Simulation summary

Within BLYP, TaZnAl2 (space group P4/mmm, tetragonal) is found to have a V/N of 16.2 Å³ per atom.
SrPd3B (space group Imma, orthorhombic) was studied in MACE-MPA-0 (machine-learned potential) (remark: without LO-TO splitting), where its highest-frequency Γ mode without LO–TO splitting equals 423 cm^-1.